First-principles data

Task: estimate the DFT (PBEsol) result for Ni2Ge3 [P-3m1].
Answer: ρλ product along [001] 8.378 10⁻¹⁶ Ω m²

Q: What does DFT (PBEsol) give for V2ZrSi2 [I4/mmm] (with the lattice vectors of Co2ZrSi2)?
A: The ρλ product along [001] is 23.43 10⁻¹⁶ Ω m².

Q: What does DFT (PBEsol) give for IrCuAl3 [P3m1] (with the lattice vectors of CoCuAl3)?
A: The ρλ product along [001] is 24.37 10⁻¹⁶ Ω m².

Q: What does DFT (PBE) give for D022 NbAl3 (remark: doubtful)?
A: The ρλ product along [001] is 62.10 10⁻¹⁶ Ω m².

Q: What does DFT (PBEsol) give for Ti2NbCN2 [I4mm] (with the lattice vectors of Hf2NbCN2)?
A: The ρλ product along [001] is 23.72 10⁻¹⁶ Ω m².

Task: estimate the DFT (PBE) result for hcp Mg [P63/mmc].
Answer: ρλ product along [001] 9.040 10⁻¹⁶ Ω m²

Q: What does DFT (PBE) give for AlB2-type TiB2?
A: The ρλ product along [001] is 27.00 10⁻¹⁶ Ω m².

Task: estimate the PBE+D3(BJ) result for 1T-TiTe2.
Answer: ρλ product along [001] 47.77 10⁻¹⁶ Ω m²

Task: estimate the DFT (PBEsol) result for YNi2B2C [I4/mmm].
Answer: ρλ product along [001] 13.12 10⁻¹⁶ Ω m²

Q: What does DFT (PBEsol) give for CaCu2Ge2 [I4/mmm]?
A: The ρλ product along [001] is 9.351 10⁻¹⁶ Ω m².

Q: What does revPBE give for hcp Y [P63/mmc]?
A: The ρλ product along [001] is 6.507 10⁻¹⁶ Ω m².

Q: What does DFT (PBE) give for AgCu3Al [R3m]?
A: The ρλ product along [001] is 11.15 10⁻¹⁶ Ω m².

Task: estimate the revPBE result for LiMg [P4/mmm] (with the lattice vectors of LiBi).
Answer: ρλ product along [001] 11.78 10⁻¹⁶ Ω m²

Q: What does DFT (PBEsol) give for Hf2ZrC2N [P-3m1]?
A: The ρλ product along [001] is 25.09 10⁻¹⁶ Ω m².

Q: What does DFT (PBE) give for PtPb [P63/mmc]?
A: The ρλ product along [001] is 13.73 10⁻¹⁶ Ω m².

Task: estimate the DFT (PBE) result for CuIn3 [P4/mmm].
Answer: ρλ product along [001] 10.14 10⁻¹⁶ Ω m²